DFT-PBEsol predicts that ordered AlAs0.2Sb0.8 (R3m, no. 160) (pressurized to 1.5 GPa) has an atomic volume of 27.3 Å^3/atom.